{"compound": "Hf-Os-Ir-Sn compound Hf₇Os₄Ir₅Sn₄", "space_group": "R3m", "method": "DFT (PBE)", "mean atomic volume [Å3/atom]": 19}
{"compound": "LaAsS", "space_group": "Pnma", "method": "DFT (PBE)", "mean atomic volume [Å3/atom]": 24}
{"compound": "CsNa2P", "space_group": "P-6m2", "method": "LAK", "total magnetic moment per atom [μB per atom]": 0.0}
{"compound": "RuRhGaGe₂ (ruthenium rhodium gallium germanide)", "space_group": "P4̄c2", "method": "HSE06 hybrid DFT", "calculated bandgap [eV]": 0.1}
{"compound": "caesium selenate", "space_group": "Pnma", "method": "r2SCAN meta-GGA", "calculated direct band gap [eV]": 4.91}
{"compound": "NaFeIO₆", "space_group": "C2", "method": "r2SCAN+U", "ρ [g/cm3]": 4.37, "signed distance to the hull of all other phases (positive above) [meV per atom]": 50}
{"compound": "PdICl", "space_group": "P21/c", "method": "HSE06 hybrid DFT", "calculated bandgap [eV]": 1.8}
{"compound": "calcite lutetium orthoborate", "space_group": "R3̄c", "observed": "LuBO3 (phase not stated): density 6.9 g/cm³", "method": "r2SCAN0", "calculated direct band gap [eV]": 8.54, "ρ [g/cm3]": 6.94, "signed distance to the hull of all other phases (positive above) [meV per atom]": 22}
{"compound": "CsZnSb", "space_group": "P63/mmc", "method": "r2SCAN+rVV10", "shear modulus of elasticity [GPa]": 19, "modulus of elasticity in tension [GPa]": 48}
{"compound": "Ruddlesden-Popper Sr₂HfO₄", "method": "r2SCAN meta-GGA", "total magnetic moment per atom [μB per atom]": 0.0}
{"compound": "ordered MgHf₀.₅Zr₀.₅N₂", "space_group": "R3̄m", "method": "HSE06 hybrid DFT", "calculated direct band gap [eV]": 2.91, "ρ [g/cm3]": 6.89, "signed distance to the hull of all other phases (positive above) [meV per atom]": 13}
{"compound": "lutetium trihydroxide", "space_group": "P1", "method": "HSE06 hybrid DFT", "calculated bandgap [eV]": 6.5}
{"compound": "Nb₅Al₃B (niobium aluminum boride)", "space_group": "P6₃/mcm", "method": "r2SCAN meta-GGA", "E_f [eV per atom]": -0.5}
{"compound": "Mg3MnC", "space_group": "P3m1", "method": "r2SCAN meta-GGA", "total magnetic moment per atom [μB per atom]": 0.0}
{"compound": "SbAsO₄", "space_group": "P2₁/m", "method": "r2SCAN meta-GGA", "total magnetic moment per atom [μB per atom]": 0.0}
{"compound": "Mg₄Mn₅(AsO₄)₆", "space_group": "C2", "system": "element: Mg", "method": "r2SCAN+U", "mean binding energy of the Mg [eV per atom]": 6.84, "mean voltage for removing all the Mg [V]": 3.42, "swelling with the Mg, against the emptied crystal [%]": 13.0, "energy above rivals with all the Mg removed [meV per atom]": 109, "mean voltage of taking out all its Mg [V]": 3.42}